Q: What does r2SCAN on r2SCAN+rVV10 geometries give for a surface Ti atom (bonded to 5 N, and to S of the adsorbate; 0.4 Å above the adsorbate-free surface's top heavy atom) beside adsorbed atomic S on clean (100)-oriented TiN surface (surface concentration Γ = 0.86 nm⁻²) (remark: a bond of the surface opens)?
A: The ground-state q_Bader(Ti) is 1.85 e and the atoms-in-molecules (AIM) charge on Ti with the core vacancy present and its charge counted is 1.52 e.